Calculated properties

| Crystal | Symmetry | Case | Functional | Result |
|---|---|---|---|---|
| Al1 Cd2 Li1 Te4 | Pmn21 | - | HSE06+D3 | mean atomic volume 30.7 Å³ per atom |
| E-phase TiNiSi | - | (210) face, no spin | r2SCAN meta-GGA | surface energy σ 2.25 J m-2 |
| Cl6 K2 Pb1 Sn1 | P21/c | (11-2) face | r2SCAN+rVV10 | E_vac − E_VBM 5.88 eV |
| ordered W0.5Mo0.5NiP2 | P-6m2 | - | r2SCAN meta-GGA | mean atomic volume 13.4 Å³ per atom |